Within ωB97X-D3(BJ), gaseous Pt(MeCp)Me3⁺ (doublet, cation of: trimethyl(methylcyclopentadienyl)platinum) is found to have a spin population (Hirshfeld) of each Me ligand of 0.06.